DFT results

According to r2SCAN+rVV10, the reaction GeH3* + H* → GeH2* + H2(g) (elimination from an adsorbed fragment; the group's H leaves with the other site's H) at neighbouring atoms of two dimers in one row (Ge-GeH3 and Ge-H) on otherwise H-terminated Si(001)-(2×1) (periodic surface cell, 2.36 nm²) (remark: not checked against measurements) has a reaction energy (to the separated products) of 0.90 eV, a reaction energy (to the adsorbed products, before desorption) of 0.89 eV and a desorption energy of the gaseous product of 0.01 eV.
At the harmonic transition-state theory on optB88-vdW//rev-vdW-DF2 level, NH3* → NH2* + H* on Mo(110) precovered with 7.1 NH/nm² (cell cross-section 1.12 nm^2) (remark: the same calculation in rev-vdW-DF2 missed its lab check on clean surfaces' barriers; the layer has a lower arrangement that the search missed; counts from the reactant's rearranged layer; the search may have missed a lower arrangement of the layer; any barrier to entering the layer is left out) shows a log10 of the reaction probability per collision from the gas (300 °C, if the layer doesn't block it) of -1.9.